With r2SCAN+rVV10, we obtain for the band of the Hf-Cl stretch of Cl bonded to Hf (the higher in wavenumber of 2 such; one mode per cell) at the reacting site after the step O-HfCl3* + N2H4 → O-HfCl2(NHNH2)* + HCl (earlier: HfCl4 binds at O-H and loses Cl as HCl) on α-cristobalite SiO2(101) with 4.9 single silanols per nm² (1.6 nm² cell) (remark: not checked against measurements; the product may have lower forms; less sure, as it couples to atoms that were held) an IR band intensity per simulation cell (electric field along the surface normal) of 23 km/mol.